compound	symmetry	case	theory	remark	result
reaction Ni(Cp)* → Ni* + (Cp)* on Ni/Si-terminated NiSi(111) precovered with 10.4 O per nm²	-	1.16 nm² cell	RPBE//rev-vdW-DF2	the layer has a lower arrangement that the search missed; the saddle has no imaginary mode on a rigid slab; the surface itself rearranges; counts from the reactant's rearranged layer; the top may be too high, as its layer is in a higher form than the reactant's; the search may have missed a lower arrangement of the layer; may include a further rebuilding of the surface	energy of the transition state less that on the clean surface, both relative to the gas 0.26 eV
MgZn3Se4	P-43m	Ba on Zn's site, an ordered alloy	r²SCAN	-	Bader charge of the Ba atom (defect charge 0) 1.43 e
bare AlN(10-10)	-	surface N atom (bonded to 3 Al, and to Hf of the adsorbate; 0.1 Å above the adsorbate-free surface's top heavy atom) beside intact adsorbed Hf(NEtMe)4, coverage 0.59 per nm²	r2SCAN ΔSCF on r2SCAN+rVV10 geometries	its lab check passed, but had no case like this; partly dissociated, with a bond stretched by over 18%; at best metastable, as a reacted form is lower	core-level N 1s binding energy (from the vacuum level of the adsorbate-free surface, calibrated to one measured line) 401.49 eV; core-level N 1s binding-energy shift (relative to the substrate's own line) 0.38 eV; initial-state part of the N 1s shift (relative to the substrate's own line) 0.64 eV; final-state (screening) part of the N 1s shift (relative to the substrate's own line) -0.26 eV
zincblende SiC	-	Cd substituting for Si (CdSi), charge -2	HSE06 (partly with r2SCAN force constants) + T-matrix	not checked against measurements; the defect's scattering is probably a little low; a charged defect's resonance can depend on the cell's size; from a small supercell, whose images affect the defect strongly	lowest resonant phonon-scattering frequency (sharp or broad, from the scattering phase shifts) 4.1 THz
gaseous NbO2(OH)	-	name: hydroxodioxoniobium	binary-encounter-Bethe (BEB) theory on G0W0 levels//ωB97X-D3(BJ)	not checked against measurements	total electron-impact ionization cross section at 100 eV 10.0 Å²; total electron-impact ionization cross section at 200 eV 8.49 Å²; total electron-impact ionization cross section at 500 eV 5.27 Å²; total electron-impact ionization cross section at 1000 eV 3.27 Å²
V₂AlC	P6₃/mmc, hexagonal	MAX-phase structure, in tension along [0001], other stresses relaxed	GGA-PBEsol	the same calculation in r2SCAN missed its lab check	ideal tensile strength (first peak of the true stress) 33.5 GPa
dissociation of adsorbed CH₃CH(CH₃)OH into adsorbed CH₃CH(CH₃)O and H on CH₂CHCH₂-precovered Mo(110) (2.7 CH₂CHCH₂ per nm²)	-	1.12 nm² cell	optB88-vdW//rev-vdW-DF2	the same calculation in rev-vdW-DF2 missed its lab check on clean surfaces' barriers; the barrier may be too high, as the path starts above the reactants' lowest state; any barrier to entering the layer is left out	energy of the transition state relative to the gas-phase reactant -0.34 eV
reaction Ru(C6H6)(chd)* → Ru(cyclo[CCHCHCHCHCH])(chd)* + H* on Al-terminated RuAl(100) precovered with 22.3 Ru per nm²	-	1.61 nm² cell, chd: 1,3-cyclohexadiene	harmonic transition-state theory on RPBE//rev-vdW-DF2	the barrier may be far too high, as the path may not begin at the reactant's lowest pose; the program warned about an electronic state; the search may have missed a lower arrangement of the layer; a lower path, on which other bonds change too, may exist; the barrier may be too low, as DFT didn't follow the whole path; may be too fast, as any rise to the separated fragments isn't counted	log10 of the reaction probability per collision from the gas (300 °C) 0.0
Al₇BN₈	Cm, monoclinic	Ce substituting for Al (CeAl), an ordered alloy, on the 4b site with 4 N neighbours at a mean 1.90 Å	G0W0 from r2SCAN + r2SCAN relaxation energies	less sure for a partly filled d or f shell; the host's gap may be too narrow; not converged with the cell's size; not checked against measurements	transition level above valence band (+2/+1) 0.67 eV
AlH(hfac) adsorbed on Al/Cu-terminated η2-CuAl(001) (axes b < c < a)	-	hfac: hexafluoroacetylacetonate	rev-vdW-DF2	this method missed its lab check; some starts fell apart, so it may be short-lived	formation energy (against Al(s), H2O(g), CH4(g), HF(g) and H2(g)) 5.68 eV
V_Ga near the interface of Al₂SiO₅ with the (0001) face of GaN	-	6.1 Å into the GaN from interface 1, the Ga face, (0001), of GaN against Al2SiO5, at a site bonded to 4 N	HSE	one site in one model; a metastable level; a broken-symmetry spin state; this method missed its lab check	transition level above valence band of GaN (+1/0) 0.69 eV; transition level below conduction band of GaN (+1/0) 2.52 eV; transition level above valence band of amorphous Al2SiO5 (+1/0) 1.47 eV; transition level below conduction band of amorphous Al2SiO5 (+1/0) 4.24 eV
gaseous Mo(NCMe)	-	name: (acetonitrile)molybdenum	ωB97M-V//ωB97X-D3(BJ)	not checked against measurements; a ground state's spin is unsure; the ion may have a lower form	adiabatic electron affinity 0.62 eV
the gas-phase protolysis RuO(OH)2F2 + H2O → RuO(OH)3F + HF	-	-	PW6B95-D3(BJ)//ωB97X-D3(BJ)	the same calculation in ωB97M-V missed its lab check on activation energies	activation enthalpy at 298 K (from separated reactants, singlet path) 21.5 kJ/mol
θ-Al2O3	C2/m	Hf on Al's site next to Mg on Al's site, charge +1, spin 1/2, on the Al site with 6 O at a mean 1.93 Å and the Al site with 6 O at a mean 1.93 Å, about C1 symmetry, nucleus: O with 3 Al at 1.77 to 1.87 Å, 2.6 Å from the atom with the most spin	HSE	HSE06, which gave the structure, may spread the hole too far	principal ¹⁷O hyperfine value (smallest in size) -0.26 MHz; principal ¹⁷O hyperfine value (middle in size) -0.45 MHz; principal ¹⁷O hyperfine value (largest in size) -37.4 MHz; core-polarization part of the isotropic ¹⁷O hyperfine coupling 9.98 MHz
wurtzite ZnO	-	N–H complex (N_O–Hᵢ), net spin 1 μB at charge +3 and 0 μB at charge +2	HSE	one charge is never the lowest (negative U); the pair isn't bound at some charges; such energies were too low in their lab check	vertical emission energy if radiative (electron capture at charge +3) 0.90 eV; vertical photoionization energy (hole release from charge +3) 1.65 eV
Si(100)-(2×1), with one H on each dimer atom	-	band of the bend of SiH bonded to three Si (4 modes per cell) at the reacting site after the step Si-H* + Hf(NEt2)4 → Si-Hf(NEt2)3* + HNEt2, 1.2 nm² cell	rev-vdW-DF2	the product may have lower forms	harmonic wavenumber (intensity-weighted mean) 616 cm-1
NH/D0_23-ZrAl₃(110) (Al-terminated)	-	-	rev-vdW-DF2	-	net Bader charge on the adsorbate -1.55 e; work function change on adsorption (one adsorbate per 1.47 nm²) -0.10 eV; highest harmonic wavenumber of the adsorbate 3417 cm-1
F on O's site in amorphous In-Ga-Zn oxide (In:Ga:Zn = 10:1:1)	-	mean over sites	DD-PBE0 + transition-state theory with r2SCAN prefactors	a learned potential made the glass; not checked against measurements; a lower hop is often missed; one hop doesn't show how mobile it is	log10 of the lowest-barrier hop's rate per second (charge +1, F moves to another place, at 100 °C) -10.1; log10 of the lowest-barrier hop's rate per second (charge +1, F moves to another place, at 250 °C) -3.4; log10 of the lowest-barrier hop's rate per second (charge +1, F moves to another place, at 400 °C) 0.3
SiH₃N(CH₃)₂* → SiH₂N(CH₃)₂* + H* on Co/Si-terminated CoSi(100) with 3.4 preadsorbed N(CH₃)₂ per nm²	-	1.17 nm² cell	harmonic transition-state theory on RPBE//rev-vdW-DF2	the layer rearranges into a higher form than its reference, and a lower one may exist; it may split as it lands; may be too fast, as any rise to the separated fragments isn't counted; the reactant is unbound in this method, so this means little	log10 of the forward rate constant in s⁻¹ (200 °C) 12.4; log10 of the forward rate constant in s⁻¹ (300 °C) 12.6; log10 of the forward rate constant in s⁻¹ (400 °C) 12.7
unsupported (111) nanosheet comprising 5 cationic layers of orthorhombic Pbcn-HfO₂	-	indexed on a 4.9 × 5.7 × 5.2 Å cell, with 1 HF taken up on each face per 48 Å² cell	r2SCAN+rVV10	not checked against measurements; the bare film is only metastable; it may have no barrier to the lower form; only metastable	energy change from the bare film (per HF taken up, negative if favorable) -2.724 eV
aqueous oxidation of the Si-Si bond of SiF3-SiH2PH2 (a cluster model of phosphorus-doped silicon) by peracetic acid	-	3 further explicit waters, etchant at 1 mol/L, multistep oxidation	ωB97M-V/SMD//B3LYP-D4	this method missed its lab check	electronic energy of the reactant complex relative to the separated reactants -28.0 kJ/mol; electronic energy of the first transition state relative to the separated reactants (Si-O forms and H transfer) -15.1 kJ/mol; electronic energy of the intermediate relative to the separated reactants (adduct) -36.3 kJ/mol; electronic energy of the second transition state relative to the separated reactants (2 Si-O bonds form, Si-Si breaks and O-O breaks) -5.9 kJ/mol; electronic energy of the product complex relative to the separated reactants -590.7 kJ/mol
gaseous IrCp(CO)(OH2)	-	name: aqua(carbonyl)(cyclopentadienyl)iridium	binary-encounter-Bethe (BEB) theory on G0W0 levels//ωB97X-D3(BJ)	not checked against measurements	electron-impact ionization rate coefficient (Maxwellian electrons, kT = 2 eV) 2.5e-15 m³/s; electron-impact ionization rate coefficient (Maxwellian electrons, kT = 3 eV) 1.2e-14 m³/s; electron-impact ionization rate coefficient (Maxwellian electrons, kT = 5 eV) 5.3e-14 m³/s; electron-impact ionization rate coefficient (Maxwellian electrons, kT = 10 eV) 2.2e-13 m³/s
Nb	Im-3m, cubic	Ag interstitial migration	RPBE on r2SCAN geometries	the same calculation in r2SCAN missed its lab check	energy of the highest saddle above the substitutional guest 3.85 eV
wurtzite GaN	P6₃mc, hexagonal	B–N complex (B_Ga–Nᵢ), charge -1, Cs symmetry, local vibrational mode: the 2nd highest of 10, shared by the defect's N and B	HSE06 at r2SCAN's lattice	-	harmonic wavenumber 940 cm-1